| Crystal | System | Functional | Remark | Result |
|---|---|---|---|---|
| Cl on O's site in amorphous In-Ga-Zn oxide (In:Ga:Zn = 2:2:1) | at an O site originally bonded to Ga at 1.83 Å, Ga at 1.87 Å, In at 2.19 Å | HISS | a learned potential made the glass; not checked against measurements; one site in one model | E_CBM - E(-/+) 0.02 eV |
| N_O defect in amorphous InGaZnO4 with a low mass density of 4.75 g cm⁻³ | at an O site originally bonded to Ga at 1.83 Å, Zn at 2.00 Å, In at 2.06 Å | r²SCAN | a learned potential made the glass; not checked against measurements, and a related check on crystals missed; the RPA puts such levels lower in energy; one site in one model | E_CBM - E(-/+) 0.79 eV |
| substitutional fluorine impurity (F_O) in an amorphous oxide of In and Zn in the atomic ratio 1:2 | at an O site originally bonded to Zn at 1.88 Å, Zn at 1.92 Å, Zn at 1.94 Å, Zn at 2.12 Å | HSE | a learned potential made the glass; not checked against measurements; one site in one model | E_CBM - E(-/+) -1.26 eV |
| interstitial O in amorphous Ga-Zn oxide (Ga:Zn = 1:5) | at a site where it rests at charge 0 as a peroxide ion, with O bonded to Zn at 1.99 Å, Zn at 2.02 Å, and O bonded to Zn at 2.05 Å, Zn at 2.12 Å | DD-PBE0 | a learned potential made the glass; not checked against measurements, and a related check on crystals missed; one site in one model | E_CBM - E(2-/0) 1.69 eV; E(2-/0) - E_VBM 1.87 eV |
| fluorine-on-oxygen substitutional defect in amorphous indium-gallium-zinc oxide (In:Ga:Zn molar ratio of 2:3:1) | at an O site originally bonded to Ga at 1.86 Å, In at 2.05 Å, Ga at 2.23 Å | HSE | a learned potential made the glass; not checked against measurements; one site in one model; may include the glass's own relaxation | E_CBM - E(-/+) -0.11 eV |
| interstitial O2 molecule in a-InGaZnO of composition In:Ga:Zn = 1:1:4 | at a site beside a void where it rests at charge 0 as a triplet O2 molecule, with O bonded to no metal, and O bonded to Zn at 2.30 Å | HISS | a learned potential made the glass; not checked against measurements, and a related check on crystals missed; one site in one model; includes a lasting rearrangement of the glass | E_CBM - E(2-/0) 0.97 eV; E_CBM - E(-/0) 1.03 eV; E_CBM - E(2-/-) 0.90 eV |
| O interstitial in amorphous In-Ga-Zn-O (In:Ga:Zn = 10:1:1) | at a site where it rests at charge 0 as a peroxide ion, with O bonded to In at 2.09 Å, In at 2.24 Å, and O bonded to Zn at 2.06 Å, In at 2.14 Å | DD-PBE0 | a learned potential made the glass; not checked against measurements, and a related check on crystals missed; one site in one model | E_CBM - E(2-/0) 1.06 eV; E(2-/0) - E_VBM 1.79 eV |
| O-site vacancy in 1:1 In:Zn amorphous oxide (cation atomic ratio) | 162-atom sample no. 1 | r²SCAN | a learned potential made the glass; not checked against measurements; the RPA puts such levels lower in energy; corrected for the glass's own relaxation | trap depth below EC of the (+2/0) level, with the energetically preferred site taken for each charge -0.51 eV |
| substitutional nitrogen impurity (N_O) in an amorphous oxide of Ga and Zn in the atomic ratio 1:1 | at an O site originally bonded to Ga at 1.84 Å, Ga at 1.89 Å, Zn at 1.91 Å | HSE06 (relaxed in HSE06) | a learned potential made the glass; not checked against measurements, and a related check on crystals missed; the RPA puts such levels lower in energy; one site in one model | E_CBM - E(-/+) 1.34 eV |
| nitrogen-on-oxygen substitutional defect in amorphous indium-gallium-zinc oxide (In:Ga:Zn molar ratio of 4:2:3) | at an O site originally bonded to Zn at 1.90 Å, In at 2.05 Å, In at 2.19 Å | HISS | a learned potential made the glass; not checked against measurements, and a related check on crystals missed; a single hole may be bound too weakly; one site in one model; may include the glass's own relaxation | E_CBM - E(0/+) 1.07 eV; E_CBM - E(-/0) 0.93 eV; E(0/+) - E_VBM 2.04 eV; E(-/0) - E_VBM 2.19 eV |
| nitrogen-on-oxygen substitutional defect in amorphous indium-gallium-zinc oxide (In:Ga:Zn molar ratio of 3:1:2) | at an O site originally bonded to Zn at 1.93 Å, In at 2.17 Å, Zn at 2.22 Å, In at 2.26 Å | r²SCAN | a learned potential made the glass; not checked against measurements, and a related check on crystals missed; a single hole may be bound too weakly; one site in one model | E_CBM - E(0/+) 0.49 eV; E_CBM - E(-/0) 0.10 eV; E(0/+) - E_VBM 0.43 eV; E(-/0) - E_VBM 0.82 eV |
| oxygen interstitial defect in a-In-Ga-O, In/Ga = 1/2 | at a site where it rests at charge 0 as a peroxide ion, with O bonded to Ga at 1.83 Å, In at 2.26 Å, and O bonded to In at 2.14 Å, In at 2.45 Å | r²SCAN | a learned potential made the glass; not checked against measurements, and a related check on crystals missed; a single hole may be bound too weakly; one site in one model; includes a lasting rearrangement of the glass | E_CBM - E(-/0) 1.01 eV; E_CBM - E(2-/-) 1.14 eV; E(-/0) - E_VBM 0.73 eV; E(2-/-) - E_VBM 0.60 eV |
| O interstitial in amorphous In-Ga-Zn-O (In:Ga:Zn = 5:1:6) | at a site where it rests at charge 0 as a peroxide ion, with O bonded to Ga at 1.88 Å, In at 2.37 Å, and O bonded to Zn at 2.01 Å, Zn at 2.12 Å, In at 2.36 Å | HISS | a learned potential made the glass; not checked against measurements, and a related check on crystals missed; a single hole may be bound too weakly; one site in one model; includes a lasting rearrangement of the glass | E_CBM - E(-/0) 1.51 eV; E_CBM - E(2-/-) 1.22 eV; E(-/0) - E_VBM 1.53 eV; E(2-/-) - E_VBM 1.82 eV |
| interstitial O in amorphous Ga2O3 | at a site where it rests at charge 0 as a peroxide ion, with O bonded to Ga at 1.95 Å, Ga at 2.01 Å, and O bonded to Ga at 2.02 Å, Ga at 2.13 Å | HSE06 (relaxed in HSE06) | a learned potential made the glass; not checked against measurements, and a related check on crystals missed; the RPA puts such levels lower in energy; one site in one model | E_CBM - E(2-/0) 1.50 eV |
| amorphous In-Zn-O (In:Zn = 2:1) containing one interstitial O2 molecule | at a site beside a void where it rests at charge 0 as a triplet O2 molecule, with O bonded to Zn at 2.18 Å, In at 2.62 Å, and O bonded to In at 2.59 Å | HISS | a learned potential made the glass; not checked against measurements, and a related check on crystals missed; one site in one model; includes a lasting rearrangement of the glass | E_CBM - E(-/0) 1.60 eV; E_CBM - E(2-/-) 0.40 eV |
| interstitial H in amorphous In-Ga oxide (In:Ga = 3:1) | 180-atom sample no. 6 | HSE | a learned potential made the glass; not checked against measurements; the RPA puts such levels lower in energy | conduction band minimum minus the (+1/-1) transition level from the lowest formation energy over sites in each charge state (only the hydride included for -1) -1.00 eV; trap depth below EC of the (+1/-1) level, with the energetically preferred site taken for each charge -0.71 eV |